Simulation summary

Task: estimate the DFT-PBE result for Mg2Ni5B2Ge in P4/mbm, No. 127.
Answer: largest spin moment on one atom 0.000 μB

Task: estimate the DFT-r2SCAN result for SrInVO4 in Pnma, No. 62.
Answer: largest spin moment on one atom 1.910 μB